First-principles data

At the HSE06 on r²SCAN geometries level, an O atom (bonded to 3 Ga at 1.81 to 2.16 Å) in amorphous Ga-Zn oxide (Ga:Zn = 5:1) (defect-free, quenched sample 4) (remark: such values missed their lab check; a learned potential made the glass) shows a ¹⁷O QCC (C_Q) of 6.06 MHz.